Calculated properties

According to transition-state theory on optB88-vdW//r²SCAN+rVV10 (no better than guessing on published processes), the initial uptake of Mo(C6H6)2 after the inhibitor aniline (100 Pa; a layer with a one-molecule gap in each cell wherever it stays) on bare W(110) versus amorphous Si3N4 with 4.3 NH2 and 4.3 NH per nm² (precursor at 10 Pa) (remark: r2SCAN+rVV10 missed its lab check on sticking probabilities; first steps on ideal surfaces, not a film's selectivity; one patch of a glass that a learned potential made; the limits are for a further step that takes 1 s or no time; the slab has a lower form; this approach missed its lab check on selectivity; uptake on Si3N4 may be too low; uptake on W(110) may be too high) has a minimum log10 ratio of the uptake rate on W(110) to that on Si3N4 at 150 °C of 15.0, a minimum log10 ratio of the uptake rate on W(110) to that on Si3N4 at 250 °C of 13.1, a minimum log10 ratio of the uptake rate on W(110) to that on Si3N4 at 350 °C of 11.8, an upper bound on log10 of the uptake-rate ratio, W(110) to Si3N4, at 150 °C of 17.5, an upper bound on log10 of the uptake-rate ratio, W(110) to Si3N4, at 250 °C of 15.0 and an upper bound on log10 of the uptake-rate ratio, W(110) to Si3N4, at 350 °C of 13.3.